Computed values

According to WC, Hf_Ti (site 3 of 4) in TiVO3 in P1, triclinic (substitution level 1/8) (remark: not the ground state) has a DOS near EF (about ±0.4 eV) of 0.542 states/eV per atom, a spin polarization near the Fermi level of 22.00 %, a cell spin magnetic moment of 14.13 μB and a maximum atom-resolved spin moment of 1.957 μB. At the MS1 level, In2GaNSb2 in P3m1 shows a DOS near EF (about ±0.2 eV) of 0.198 states/eV per atom. At the DFT (r2SCAN) level, Cd3Pb5Sn2Se4Te6 in C2 shows a calculated density of 7.340 g cm⁻³, a ⟨dNN⟩ of 2.982 Å, a unit cell dimension a of 7.615 Å, a unit-cell edge length b of 22.20 Å, a lattice constant c of 7.618 Å and a lattice angle β of the conventional cell of 108.9 °. At the DFT (r2SCAN) level, La2Ni2Ga in Cmmm, orthorhombic shows a unit cell dimension a of 3.949 Å, a unit-cell edge length b of 13.93 Å, a lattice constant c of 3.910 Å, a calculated density of 7.176 g cm⁻³, a ⟨dNN⟩ of 2.710 Å and a shortest interatomic distance of 2.478 Å. At the DFT (LDA) level, neutral S_i in Cd4ZnSSe4 in R3m, rhombohedral (supercell size: 30 atoms, reference: pure elements) (remark: doubtful: it includes the strain energy of another functional's geometry) shows a defect formation energy of 1.1 eV. According to HSEsol, neutral S_Se (site 3 of 3) in HgZn5S3Se3 in Pm, monoclinic (24 atoms/cell) has a calculated widest DOS gap near the Fermi level EF of 1.994 eV and a calculated ε(lowest unoccupied) − ε(highest occupied) of 1.994 eV. At the r2SCAN+SOC level, the (110) surface of V4Pt5Au in P4/mmm (7.6 Å film) (remark: doubtful: it includes the strain energy of another functional's geometry) shows a specific surface energy of 2.6 J/m². At the DFT (r2SCAN) level, neutral V_Nb (site 3 of 5) in TaNb7P8 in Amm2, orthorhombic (supercell size: 32 atoms, reference: pure elements) shows a defect formation energy of 4.7 eV.